{"formula": "CO2 on O-terminated TiN(111), with a full O layer occupying the next N layer's sites", "case": "molecularly adsorbed at 1.08 per nm²", "xc": "r2SCAN+rVV10", "remark": "an idealized termination", "net Bader charge on the adsorbate [e]": -0.01, "work function change on adsorption [eV]": -0.01}